First-principles data

layered LiCoO2 (R-3m), holes; r2SCAN+U with spin–orbit coupling; Seebeck coefficient α for a doping density of 1e+18/cm³ at 900 K 877 uV/K; Seebeck coefficient α for a doping density of 1e+19/cm³ at 900 K 679 uV/K; Seebeck coefficient α for a doping density of 1e+20/cm³ at 900 K 481 uV/K; Seebeck coefficient α for a doping density of 1e+21/cm³ at 900 K 283 uV/K